Calculated properties

InGaZnO4 (R3m) with Si on 4% of the Ga sites (4.9×10²⁰ cm⁻³) (crystal with Ga and Zn in separate layers, periodic array of neutral dopants, at the undoped r2SCAN lattice, no spin-orbit coupling) was studied in r²SCAN (remark: not checked against measurements), where its E$_F$ − E$_C$ (undoped host with the same number of electrons in jellium) equals 0.789 eV.

Within r²SCAN, Nb-substituted cubic SrTiO$_3$ (Pm-3m) ([Nb] = 6.2×10²⁰ cm⁻³, 3.7% of Ti sites) (periodic array of neutral dopants, at the undoped r2SCAN lattice, no spin-orbit coupling) (remark: not checked against measurements; forms that distort the whole host were lower) is found to have an electron Fermi energy referenced to the conduction band edge of 0.114 eV.

P-3m1 HfS$_2$ doped with 6.2×10^20 cm^-3 Cl on S sites (2.08% substitution) (bulk layered crystal, periodic array of neutral dopants, at the undoped r2SCAN+rVV10 lattice, no spin-orbit coupling) was studied in LAK on r²SCAN+rVV10 geometries (remark: not checked against measurements), where its rigid-band E$_F$ − E$_{CBM}$ of the pure host at equal electron concentration equals 0.108 eV and its rigid-band density of states at the Fermi level of the undoped host at the same electron concentration equals 1e+22 per eV per cm³.

Within TASK on r²SCAN geometries, Br-substituted cubic ZnS (F-43m) ([Br] = 4.0×10²⁰ cm⁻³, 1.56% of S sites) (periodic array of neutral dopants, at the undoped r2SCAN lattice, no spin-orbit coupling) (remark: not checked against measurements) is found to have an electron Fermi energy referenced to the conduction band edge of 0.631 eV.

Within LAK on r²SCAN geometries, ZnO (P63mc) with Lu on 1.39% of the Zn sites (5.9×10²⁰ cm⁻³) (periodic array of neutral dopants, at the undoped r2SCAN lattice, no spin-orbit coupling) (remark: not checked against measurements) is found to have a rigid-band E$_F$ − E$_{CBM}$ of the pure host at equal electron concentration of 0.835 eV and a rigid-band density of states at the Fermi level of the undoped host at the same electron concentration of 1.4e+21 per eV per cm³.

MgZnO2 (Pmc21) with Hf on 6.25% of the Mg sites (1.3×10²¹ cm⁻³) (ordered alloy, periodic array of neutral dopants, at the undoped r2SCAN lattice, no spin-orbit coupling) was studied in LAK on r²SCAN geometries (remark: not checked against measurements), where its electron Fermi energy referenced to the conduction band edge equals 1.509 eV.

Within LAK on r²SCAN geometries, AlAs (F-43m) with S on 1.56% of the As sites (3.4×10²⁰ cm⁻³) (periodic array of neutral dopants, at the undoped r2SCAN lattice, no spin-orbit coupling) (remark: not checked against measurements) is found to have an electron Fermi energy referenced to the conduction band edge of 0.194 eV.

InSb (space group F-43m) doped with 4.5×10²⁰ cm⁻³ Sn occupying 3.12% of the In sublattice (periodic array of neutral dopants, at the undoped r2SCAN+rVV10 lattice, no spin-orbit coupling) was studied in TASK on r²SCAN geometries (remark: not checked against measurements; the sampled k-points may miss some valleys), where its E$_F$ − E$_C$ (undoped host with the same number of electrons in jellium) equals 0.991 eV.